First-principles data

[PET-OMat-S (machine-learned potential)] Cs2Cu2ZrTe4 [C222], Sc atom occupying a Zr lattice site, site fraction 1/4: substitution energy = -0.1 eV
[DFT-r2SCAN] BaSi4O9 [P-6c2], Zn substituting for Si (6-fold site), 1 in 8: substitution energy = 8.6 eV
[MACE-MPA-0 (machine-learned potential)] LiBa3Ta2O9 [P-3m1], Nb atom occupying a Ta lattice site, site fraction 1/6: substitution energy = 1.0 eV
[DFT-HSE06] In2Ga3P4Sb [Cm], Si atom occupying a P lattice site (site 4 of 4), site fraction 1/12: substitution energy = 1.3 eV